We ran r2SCAN on Ni₃RuGa₄ (P4/mmm) and found that its bare intraband plasma frequency ħω_p is 5.38 eV, its lowest principal unscreened plasma frequency is 3.59 eV, its lowest plasmon excitation energy is 18.90 eV, its −Re(ε)/Im(ε) at a wavelength of 633 nm is 0.14, its α_s (opaque sample) is 42 % and its T_lum (film thickness 10 nm) is 33 %.
We ran r2SCAN on MnRuAl2 (P4/mmm) and found that its real part of the relative permittivity at 633 nm is 6.5 and its imaginary part of the dielectric function at 633 nm is 20.